Task: estimate the r2SCAN with HSE06 band edges result for the ruthenium interstitial in ZnMgO2 [No. 26] (atomically ordered alloy) (remark: a lower state may be missing; an unsure finite-size correction; such peaks were too low in GaN).
Answer: emission peak if radiative (electron capture at charge +3) 1.73 eV

Task: estimate the r2SCAN on HSE06 geometries result for fluorine substituting for oxygen neighboring silicon substituting for zirconium in baddeleyite (zirconia) (charge 0, spin 1/2, on the O site with 4 Zr at a mean 2.21 Å, about C1 symmetry, nucleus: Si with 3 O at 1.66 to 1.68 Å, part of the defect and with the most spin) (remark: this charge is never the stable one).
Answer: net spin on the atom (in its Voronoi cell) 0.608 electrons